Calculated properties

compound  symmetry  case  method  result
tetragonal AlInP2  P-4m2  (001) in-plane biaxial strain of -1%  rVV10  E_strain 1.551 meV atom⁻¹; mean in-plane normal stress in the tension-positive convention -1.052 GPa
Cs2GeCl3I3  R3m  +1.5% uniaxial strain along [0001]  GGA-PBE  E_strain 0.285 meV atom⁻¹; longitudinal stress in uniaxial tension (+) or compression (−) 0.153 GPa
orthorhombic Ba3O9Ti2Zr  Amm2  (001) in-plane biaxial strain of +1%  r²SCAN  E_strain 2.863 meV atom⁻¹; mean in-plane normal stress in the tension-positive convention 3.346 GPa
rutile (O2Ti)  -  +4.5% uniaxial deformation along [110]  GGA-PBEsol  E_strain 23.35 meV atom⁻¹; longitudinal stress in uniaxial tension (+) or compression (−) 15.64 GPa